HISS gives nitrogen substituting for oxygen in amorphous InGaZnO₄ with a low density of 5.24 g/cm³ (at an O site originally bonded to Ga at 1.84 Å, Ga at 1.84 Å, Zn at 2.04 Å, Fermi level at the conduction band minimum, against ½N2 and ½O2) (remark: a learned potential made the glass; not checked against measurements, and a related check on crystals missed; a single hole may be bound too weakly; one site in one model) an energy of formation for charge state 0 of 4.49 eV.